Calculated properties

Q: What does PBEsol+D3 give for cubic Cu$_{2}$Sn$_{3}$Pb in Pn-3m (remark: doubtful: it includes the strain energy of another functional's geometry)?
A: The energy of mixing from CuSn2 and CuPb2 in the Fm-3m structure is 12.44 meV/atom.